1. gaseous MgH2, name: magnesium dihydride: ωB97M-V//ωB97X-D3(BJ) (remark: the ion is at best metastable) Mg(3s) character of the attached electron's orbital at the anion's equilibrium geometry 31 %, H(1s) character of the attached electron's orbital at the anion's equilibrium geometry 20 %, excess-electron MO fraction outside the free atoms' occupied AO shells (optimized anion) 50 %, root-mean-square (RMS) radius of the orbital occupied by the extra electron in the geometry-optimized anion 2.7 angstrom